First-principles data

According to r2SCAN with semicore states, an O atom (bonded to 1 In, 1 Ga and 1 Zn at 1.83 to 2.05 Å) in a-InGaZnO$_4$ at a low density of 5.24 g/cm³ (defect-free, quenched sample 3) (remark: such values missed their lab check; a learned potential made the glass) has an oxygen-17 quadrupolar coupling C_Q of 4.91 MHz.

At the LAK on r2SCAN geometries level, an O atom (bonded to 3 In at 2.05 to 2.19 Å) in amorphous In$_2$O$_3$ (defect-free, quenched sample 3) (remark: such values missed their lab check; a learned potential made the glass) shows an oxygen-17 quadrupolar coupling C_Q of 4.47 MHz.

According to LAK on r2SCAN geometries, an O atom (bonded to 1 In, 1 Ga and 2 Zn; 3.71 Å from the defect) at interstitial H (charge -1; as H on metal; nearest metals Zn at 1.7 Å, Zn at 1.7 Å, Zn at 2.7 Å, In at 2.9 Å and Zn at 3.0 Å) in amorphous oxide with a metal composition of In:Ga:Zn = 1:1:2 (remark: such values missed their lab check; a learned potential made the glass; usually not the lowest form at this charge) has an oxygen-17 quadrupolar coupling C_Q of -2.13 MHz.

At the LAK on r2SCAN geometries level, an O atom (bonded to 1 In and 3 Ga; to 1 In and 2 Ga without the defect; 3.07 Å from the defect) at an O vacancy holding two H (charge +2; as one H on metal and a hydroxyl; the missing O was bonded to 3 Ga; nearest metals Ga at 2.0 Å, Ga at 2.2 Å, Ga at 2.6 Å, Ga at 3.2 Å and Ga at 3.4 Å) in amorphous In-Ga mixed oxide with a molar In-to-Ga ratio of 1:5 (remark: such values missed their lab check; a learned potential made the glass) shows an oxygen-17 quadrupolar coupling C_Q of 3.10 MHz.

At the r²SCAN level, an O atom (bonded to 2 In and 2 Ga; 3.84 Å from the defect) at interstitial H (charge -1; as a hydroxyl; nearest metals Ga at 2.4 Å, Ga at 2.5 Å, Ga at 2.5 Å, Ga at 2.8 Å and In at 2.9 Å) in amorphous In-Ga oxide (In:Ga = 1:1) (remark: such values missed their lab check; a learned potential made the glass; it may ionize in a larger cell; metals trap two of the electrons, and in HSE06 such forms are almost never as stable as charge +1; includes a lasting rearrangement of the glass; the sign means little, as η is near 1) shows an oxygen-17 quadrupolar coupling C_Q of 3.10 MHz and an asymmetry η$_Q$ of the quadrupole coupling tensor of 0.93.

According to LAK on r2SCAN geometries, an O atom (bonded to 2 Ga and 1 Zn; 3.95 Å from the defect) at an O vacancy holding one H (charge -1; as H on metal; the missing O was bonded to 3 Ga; nearest metals Ga at 1.4 Å, In at 2.1 Å, Zn at 2.4 Å, Ga at 3.3 Å and Ga at 3.4 Å) in amorphous oxide with a metal composition of In:Ga:Zn = 1:3:2 (remark: such values missed their lab check; a learned potential made the glass; metals trap two of the electrons, and in HSE06 such forms are almost never as stable as charge +1) has an oxygen-17 quadrupolar coupling C_Q of 4.46 MHz.

At the r²SCAN level, an O atom (bonded to 3 Ga; 3.00 Å from the defect) at an O vacancy holding one H (charge +1; as H on metal; the missing O was bonded to 1 In and 2 Ga; nearest metals Ga at 1.7 Å, In at 2.2 Å, Ga at 2.4 Å, Ga at 2.7 Å and Ga at 3.5 Å) in amorphous In-Ga mixed oxide with a molar In-to-Ga ratio of 3:1 (remark: such values missed their lab check; a learned potential made the glass) shows an oxygen-17 quadrupolar coupling C_Q of 7.13 MHz and an asymmetry η$_Q$ of the quadrupole coupling tensor of 0.36.

At the LAK on r2SCAN geometries level, an O atom (bonded to 3 Ga; 3.48 Å from the defect) at an O vacancy (charge +2; the missing O was bonded to 3 Ga; nearest metals Ga at 2.2 Å, Ga at 2.3 Å, Ga at 2.7 Å, Ga at 3.3 Å and Ga at 3.8 Å) in amorphous Ga$_2$O$_3$ (remark: such values missed their lab check; a learned potential made the glass) shows an oxygen-17 quadrupolar coupling C_Q of 4.76 MHz.

According to HSE06 on r2SCAN geometries, an O atom (bonded to 4 In; 3.24 Å from the defect) at an O vacancy holding one H (charge -1; as H on metal; the missing O was bonded to 3 In; nearest metals In at 2.1 Å, In at 2.2 Å, In at 2.3 Å, In at 2.6 Å and In at 3.6 Å) in amorphous In-Ga-Zn oxide (In:Ga:Zn = 10:1:1) (remark: such values missed their lab check; a learned potential made the glass; it may ionize in a larger cell; metals trap two of the electrons, and in HSE06 such forms are almost never as stable as charge +1) has an oxygen-17 quadrupolar coupling C_Q of -2.87 MHz.

At the HSE06 on r2SCAN geometries level, an O atom (bonded to 1 In, 1 Ga and 1 Zn at 1.81 to 2.05 Å) in amorphous oxide with a metal composition of In:Ga:Zn = 2:1:1 (defect-free, quenched sample 1) (remark: such values missed their lab check; a learned potential made the glass) shows an oxygen-17 quadrupolar coupling C_Q of 5.65 MHz.

According to LAK on r2SCAN geometries, an O atom (bonded to 2 In, 1 Ga and 1 Zn; 3.20 Å from the defect) at interstitial H (charge +1; as a hydroxyl; nearest metals Ga at 2.4 Å, Zn at 2.5 Å, Ga at 3.1 Å, In at 3.2 Å and Zn at 3.7 Å) in amorphous In-Ga-Zn oxide (In:Ga:Zn = 3:2:1) (remark: such values missed their lab check; a learned potential made the glass) has an oxygen-17 quadrupolar coupling C_Q of 3.88 MHz.

At the LAK on r2SCAN geometries level, an O atom (bonded to 1 In, 1 Ga and 2 Zn; 3.00 Å from the defect) at an O vacancy (charge 0; the missing O was bonded to 1 In, 2 Ga and 1 Zn; nearest metals Ga at 1.6 Å, Ga at 1.7 Å, Zn at 1.8 Å, In at 2.8 Å and Ga at 3.2 Å) in amorphous oxide with a metal composition of In:Ga:Zn = 1:3:6 (remark: such values missed their lab check; a learned potential made the glass) shows an oxygen-17 quadrupolar coupling C_Q of 1.44 MHz.